Calculated properties

DFT-r2SCAN gives Ru₂CoScC (P4/mmm) a nearest neighbours (Co–C) of 1.90 Å, a nearest neighbours (Ru–C) of 2.04 Å and a nearest neighbours (Sc–Ru) of 2.79 Å.
DFT-r2SCAN predicts that AgAu4 (C2/m) has a nearest neighbours (Ag–Au) of 2.88 Å and a nearest neighbours (Au–Au) of 2.89 Å.